formula, case, method, remark, result
clean α-Al₂O₃(0001), "N atom (bonded to H, N and C; donating an H bond to O) of intact adsorbed benzotriazole, coverage 0.73 per nm²", r2SCAN+rVV10, -, bond length N-H 1.08 Å; bond length N-N 1.35 Å; bond length N-C 1.35 Å; hydrogen-bond length from H to its acceptor (donated to O) 1.58 Å; height above the adsorbate-free surface's top heavy atom 2.2 Å
α-cristobalite SiO2(101) with 4.9 single silanols per nm², "N atom (in C10H26HfN3; bonded to H, C and Hf; accepting an H bond from O) of the adsorbed product of the step O-Hf(NEt2)3* → O-Hf(NHEt)(NEt2)2* + CH2=CH2 (earlier: Hf(NEt2)4 binds at O-H and loses NEt2 as HNEt2), coverage 0.61 per nm²", r2SCAN+rVV10, the product may have lower forms, bond length N-H 1.02 Å; bond length N-C 1.47 Å; bond length N-Hf 2.11 Å; hydrogen-bond length from H to its acceptor (accepted from O) 1.65 Å; height above the adsorbate-free surface's top heavy atom 1.6 Å
β-Si₃N₄(101̄0) slab terminated by 4.5 NH₂ and 4.5 NH per square nanometer of surface, surface N atom (bonded to H and 2 Si; 2.2 Å below the surface's top heavy atom; one of 6 alike), r2SCAN+rVV10, -, bond length N-H 1.01 Å; bond length N-Si 1.72 Å
AlN (101̄0) face with all top aluminum sites singly occupied by NH₂ and all top nitrogen sites singly occupied by hydrogen, "surface N atom (bonded to H and Al, and to Si of the adsorbate; level with the adsorbate-free surface's top heavy atom) beside the adsorbed product of the step N-H* + SiH2Cl2 → N-SiH2Cl* + HCl, coverage 1.08 per nm²", r2SCAN+rVV10, the product may have lower forms, bond length N-H 1.02 Å; bond length N-Al 1.81 Å; bond length N-Si (to the adsorbate) 1.70 Å
"(2×1)-reconstructed Si(100) surface with one Si–NH₂ and one Si–H per dimer, all Si–NH₂ on the same side of the row", "surface N atom (bonded to 2 H and Si, and to Mo of the adsorbate; 0.1 Å below the adsorbate-free surface's top heavy atom; N-Si 1.77 Å, N-adsorbate Mo 2.59 Å) beside intact adsorbed MoO2Cl2, coverage 0.85 per nm²", r2SCAN+rVV10, "at best metastable, as a reacted form is lower", bond length N-H 1.02 Å
amine-functionalized monoclinic HfO₂(001) bearing 3.8 bridging NH₂ and 3.8 bridging OH groups per square nanometer, "surface N atom (bonded to 2 H and Hf, and to C of the adsorbate; 1.2 Å above the adsorbate-free surface's top heavy atom) beside intact adsorbed acetic acid, coverage 0.95 per nm²", r2SCAN+rVV10, "the surface is metastable, as it has a lower form; at best metastable, as a reacted form is lower; a bond of the surface opens", bond length N-H 1.01 Å; bond length N-Hf 2.48 Å; bond length N-C (to the adsorbate) 1.49 Å
"Ru(0001), with a full layer of H in fcc hollows", "N atom (in C10H31N5Ta, which has no bond to the surface; bonded to H, 2 C and Ta) of reacted Ta(NMe2)5 (turned into C10H31N5Ta (with H from the slab, with no bond to the surface)), coverage 0.99 per nm²", r2SCAN+rVV10, other products may be lower, bond length N-H 1.03 Å; bond length N-C 1.48 Å; bond length N-Ta 2.40 Å; height above the adsorbate-free surface's top heavy atom 3.7 Å